We ran HSE06 on CdO (No. 225) and found that its calculated direct band gap is 2.27 eV. When it is measured, the smallest direct gap is 2.3 eV (rock salt).